Simulation summary

HSE06 on r²SCAN geometries run on amorphous InGaZnO4, O atom (neighbours Ga at 1.83 Å (which has 3 O), Zn at 1.96 Å (4 O), In at 2.02 Å (5 O); 3.1 Å from the defect) at an O vacancy (charge +1; the missing O was bonded to 1 In, 1 Ga and 1 Zn; nearest metals Ga at 1.9 Å, Zn at 2.3 Å, In at 2.5 Å, Zn at 3.2 Å and In at 3.4 Å) (remark: not checked against measurements; a learned potential made the glass; it may ionize in a larger cell; this form is never the stable one in HSE06) finished: Fermi contact coupling A_iso of ¹⁷O = -62.8 MHz, principal ¹⁷O hyperfine coupling constant of smallest magnitude = -57.2 MHz, ¹⁷O hyperfine principal value (intermediate in magnitude) = -57.6 MHz, ¹⁷O HFC tensor principal value of greatest magnitude = -73.7 MHz